First-principles data

Task: estimate the RPBE//r2SCAN+rVV10 result for the reaction OH* + CF3COOH → O2CCF3* + H2O (surface group's replacement) on hydroxylated rutile SnO2 (110) surface with terminal and bridging OH densities of 4.7 and 4.7 nm⁻² respectively (surface supercell of 1.29 nm²) (remark: not checked against measurements; sensitive to the slab's thickness).
Answer: activation energy from the adsorbed state 1.26 eV, energy of the transition state above the separated reactants 1.13 eV and activation energy of the reverse reaction starting from the adsorbed products 0.94 eV

Q: What does HSE06-D3(BJ)//r2SCAN+rVV10 with a CCSD(T) cluster correction give for the reaction GeCl2(g) + Cl* → GeCl3* (insertion in a surface bond) at a surface Si atom on Si(111) with chlorine termination (simulation cell of area 1.15 nm²) (remark: not checked against measurements)?
A: The activation energy from the adsorbed state is 1.69 eV, the ΔETS (vs. separated reactants) is 1.33 eV, the energy barrier in the reverse direction is 0.89 eV and the largest energy rise from any state to any later state along the reaction coordinate is 1.69 eV.

Q: What does r2SCAN+rVV10 give for the reaction AlMe2(OiPr) → AlMe(OiPr)* + Me* (dissociative adsorption) on bare Ru(0001) facet (surface supercell of 1.01 nm²) (remark: this method missed its lab check on barriers; no saddle was found)?
A: The E_act, measured from the start of the reaction coordinate is 0.00 eV.

Task: estimate the rev-vdW-DF2//r2SCAN+rVV10 result for the reaction RuO4 → RuO3* + O* (dissociative adsorption) on bare Cu(111) facet (surface supercell of 0.88 nm²) (remark: r2SCAN+rVV10 missed its lab check on barriers; a higher saddle may lie on the way; a structure isn't fully relaxed; the saddle covers only a later part of the step).
Answer: activation energy from the adsorbed state 0.75 eV, energy of the transition state above the separated reactants -1.83 eV and reverse barrier height Eb,rev 0.14 eV

Q: What does HSE06-D3(BJ)//r2SCAN+rVV10 give for the reaction PhSH → SPh* + H* (by S-H scission, opening one of the surface's Si-O bonds; PhSH = benzenethiol) on methylated amorphous SiO2 (a model of SiOCH), with 2.8 Si-CH3 and 1.4 OH per nm² (1.45 nm² cell) (remark: r2SCAN+rVV10 missed its lab check on barriers; one patch of a glass that a learned potential made; the saddle may be that of another motion; the slab may have a lower form)?
A: The activation barrier from the adsorbed state is 2.25 eV and the saddle-point energy relative to the isolated reactants is 1.28 eV.

Q: What does rev-vdW-DF2 on r2SCAN+rVV10 geometries give for the reaction Si-O + HF → Si-F + H-O of one molecule with one Si-O bond in porous methylated silica glass (SiCOH) containing two CH3 groups per three Si (modeled by Si27C18O45H54) (for the bond with the lowest-lying transition state identified) (remark: barely checked against measurements; the glass is a bond-switching model; probably about 0.2 eV too low, to judge by coupled cluster on molecules)?
A: The reaction barrier measured from the molecule's most stable state beside the bond is 1.03 eV.

Q: What does ωB97M-V//r2SCAN+rVV10 give for the reaction Hf-N-H* + Ti(NMe2)4 → Hf-N-Ti(NMe2)3* + HNMe2 (next cycle's ligand exchange; following N-H* + HfCl4 → N-HfCl3* + HCl and then N-HfCl3* + NH3 → N-HfCl2(NH2)* + HCl and then N-HfCl2(NH2)* + NH3 → N-HfCl(NH2)2* + HCl and then N-HfCl(NH2)2* + NH3 → N-Hf(NH2)3* + HCl; the grafted Hf is bonded to one N and two NH2 of the surface) on β-Si3N4(0001) with mixed NH2 (6.0 per nm²) and NH (6.0 per nm²) termination (surface supercell of 1.50 nm²) (remark: r2SCAN+rVV10 missed its lab check on barriers)?
A: The activation energy from the adsorbed state is 0.86 eV, the energy of the transition state above the separated reactants is 0.00 eV, the activation energy of the reverse reaction starting from the adsorbed products is 0.94 eV and the energetic span of the reaction path, desorption included (largest rise from any state to a later one) is 0.86 eV.

Task: estimate the r2SCAN+rVV10 result for the reaction SiCl2(g) + H* → SiHCl2* (insertion in a surface bond) at a surface Si atom on H-covered Si0.5Ge0.5(001)-2×1, strained to the lattice of Si (−2.0%) (2.36 nm² cell) (remark: not checked against measurements; one random arrangement of the alloy).
Answer: activation energy from the adsorbed state 0.59 eV, energy of the transition state above the separated reactants -0.06 eV, reverse barrier height Eb,rev 1.97 eV and overall barrier height, largest energy difference between any state and a later, higher one 0.59 eV

Q: What does RPBE//r2SCAN+rVV10 give for the reaction Ga(C2H5)3(g) → Ga(C2H5)2* + C2H5* (dissociative adsorption; Ga(C2H5)2 goes to the P atom and C2H5 to the In atom) at the two atoms of one dimer (bare In and bare P) on clean InP(001) with the (2×4) mixed-dimer reconstruction (surface supercell of 2.77 nm²) (remark: r2SCAN+rVV10 missed its lab check on barriers; a lower path may exist)?
A: The activation energy from the adsorbed state is 0.26 eV, the energy of the transition state above the separated reactants is 0.27 eV and the reverse barrier height Eb,rev is 0.72 eV.

Q: What does RPBE//r2SCAN+rVV10 give for the reaction SiMe2(NMe2)2 → SiMe2(NMe2)* + NMe2* (with further changes of bonds; SiMe2(NMe2)2 = bis(dimethylamino)dimethylsilane) on clean (001) surface of C54-TiSi2 (supercell area of 1.57 nm²) (remark: r2SCAN+rVV10 missed its lab check on barriers; a lower path may exist; other bonds change too; the slab has a lower form)?
A: The activation barrier from the adsorbed state is 0.66 eV and the saddle-point energy relative to the isolated reactants is 1.15 eV.

Q: What does r2SCAN+rVV10 give for the reaction Br* + H* → HBr(g) (recombinative desorption) at the two atoms of one dimer (Ge-Br and Ge-H) on otherwise bare Ge(001)-(2×1) (surface supercell of 2.56 nm²) (remark: this method missed its lab check on barriers; no saddle was found)?
A: The E_act is 2.11 eV.

Task: estimate the RPBE//r2SCAN+rVV10 result for the reaction Hacac → C5H7O2* + H* (by C-H scission; Hacac = acetylacetone (enol)) on bare W(110) (1.13 nm² cell) (remark: r2SCAN+rVV10 missed its lab check on barriers).
Answer: activation barrier from the adsorbed state 0.20 eV and saddle-point energy relative to the isolated reactants -0.45 eV

Task: estimate the rev-vdW-DF2//r2SCAN+rVV10 result for the reaction C6H11* + H2 → C6H12 + H* at a full inhibitor layer of 3-hexyne (bound by hexyne + H* → C6H11*; 2.5 per nm²) on amorphous HfO2 with 6.7 OH per nm² (1.19 nm² cell) (remark: r2SCAN+rVV10 missed its lab check on layers' densities and losses; a higher saddle may lie on the way; one patch of a glass that a learned potential made).
Answer: activation barrier from the adsorbed state 2.90 eV and saddle-point energy relative to the isolated reactants 2.83 eV

Q: What does RPBE//r2SCAN+rVV10 give for the etch step *OH + *OH → *O + H2O(g) (H2O forming from OH and a neighbouring OH; once the site has reacted with 2 HF) on clean α-Al2O3(0001) surface (cell area 1.37 nm²) (remark: not checked against measurements; the initial surface may have a lower form)?
A: The E_act is 1.15 eV and the Ea,rev (from the adsorbed products) is 0.04 eV.

Q: What does optB88-vdW//r2SCAN+rVV10 give for the reaction O-H* + Ru(EtCp)(NC4H4) → O-Ru(EtCp)* + pyrrole (Ru(EtCp)(NC4H4) = (ethylcyclopentadienyl)(pyrrolyl)ruthenium) on hydroxylated monoclinic ZrO2(-111), with 4.5 bridging OH per nm² (1.33 nm² cell) (remark: r2SCAN+rVV10 missed its lab check on barriers; a higher saddle may lie on the way; a lower path may exist)?
A: The activation barrier from the adsorbed state is 1.53 eV and the saddle-point energy relative to the isolated reactants is -0.18 eV.

Task: estimate the RPBE//r2SCAN+rVV10 result for the reaction SiH2Cl2(g) → SiH2Cl* + Cl* (dissociative adsorption) at the two atoms of one dimer (bare Si and bare Si) on otherwise H-covered Si(001)-2×1, with one As atom in the nearest like top site that isn't bonded to the site (no H on As, 2.36 nm² cell) (remark: r2SCAN+rVV10 missed its lab check on barriers).
Answer: activation energy from the adsorbed state 0.09 eV, energy of the transition state above the separated reactants 0.18 eV, reverse barrier height Eb,rev 1.86 eV and overall barrier height, largest energy difference between any state and a later, higher one 0.18 eV

Q: What does rev-vdW-DF2//r2SCAN+rVV10 give for the reaction PH3(g) → PH2* + H* (dissociative adsorption; PH2 goes to the Si atom and H to the Sn atom) at the two atoms of one dimer (bare Si and bare Sn) on unpassivated, adsorbate-free Si(001) surface, 2×1 (surface supercell of 2.36 nm²) (remark: r2SCAN+rVV10 missed its lab check on barriers)?
A: The activation energy from the adsorbed state is 1.12 eV, the energy of the transition state above the separated reactants is -0.12 eV and the reverse barrier height Eb,rev is 1.17 eV.

Q: What does optB88-vdW//r2SCAN+rVV10 give for the reaction BuSH → SH* + C4H9* (BuSH = butanethiol) on clean TiN(100) surface (supercell area of 1.16 nm²) (remark: r2SCAN+rVV10 missed its lab check on barriers)?
A: The activation barrier from the adsorbed state is 0.97 eV and the saddle-point energy relative to the isolated reactants is -0.10 eV.

Q: What does ωB97M-V//r2SCAN+rVV10 give for the reaction SiH3* + H* → SiH2* + H2(g) (elimination from an adsorbed fragment; the group's H leaves with the other site's H) at an atom of a step's edge and the lower terrace's nearest (Si-SiH3 and C-H) on 4H-SiC(000-1) with single-bilayer steps and hydrogen passivation everywhere but the reaction site (surface supercell of 2.62 nm²) (remark: not checked against measurements)?
A: The E_act is 3.35 eV and the activation energy of the reverse reaction starting from the adsorbed products is 2.53 eV.

Q: What does r2SCAN+rVV10 give for the etch step (*F)(*O)TiF3 → the surface without it + TiF4(g) (TiF4 leaving; once the site has reacted with 4 HF) on pristine anatase TiO2(101) (cell area 1.16 nm²) (remark: not checked against measurements; the products lie above the transition state; the saddle covers only part of the step)?
A: The Ea (relative to an intermediate) is 0.35 eV and the effective barrier including desorption, defined as the largest rise from any state to a later state is 1.84 eV.

Task: estimate the HSE06-D3(BJ)//r2SCAN+rVV10 result for the reaction O-H* + Ru(acac)2(CO)2 → O-Ru(acac)(CO)2* + Hacac (Ru(acac)2(CO)2 = bis(acetylacetonato)dicarbonylruthenium) on OH-terminated amorphous Ta2O5 (4.7 OH nm⁻²) (supercell area of 1.27 nm²) (remark: r2SCAN+rVV10 missed its lab check on barriers; crowded by its periodic images; one patch of a glass that a learned potential made; the saddle may be that of another motion; the slab has a lower form).
Answer: activation barrier from the adsorbed state 1.29 eV and saddle-point energy relative to the isolated reactants -0.61 eV

Q: What does r2SCAN+rVV10 give for the reaction Al-O + H2O → Al-OH + H-O of one molecule with one Al-O bond in amorphous MgAl2O4 (at one 1.78 Å bond picked as typical, with the attacked Al bonded to 4 O, and the leaving O to 3 Al at angles of 112° and 117° to the bond) (remark: barely checked against measurements; a learned potential made the glass; other bonds change too; probably about 0.2 eV too low, to judge by coupled cluster on molecules; the search is unsure in glasses with a metal; includes the molecule's move from another atom, where it may react more easily; the attacked bond doesn't fully break; a higher saddle may lie on the way)?
A: The reaction barrier measured from the molecule's most stable state beside the bond is 1.27 eV.